When an O atom (bonded to 1 In, 1 Ga and 1 Zn; 2.44 Å from the defect) at an O vacancy holding two H (charge 0; as two H on metals; the missing O was bonded to 1 In, 1 Ga and 1 Zn; nearest metals Ga at 1.9 Å, Zn at 2.3 Å, In at 2.5 Å, Ga at 2.8 Å and Ga at 3.1 Å) in amorphous InGaZnO4 is calculated with LAK on r²SCAN geometries (remark: such values missed their lab check; a learned potential made the glass; includes a lasting rearrangement of the glass), the ¹⁷O quadrupole coupling C_Q (eQV_zz/h) is 4.57 MHz.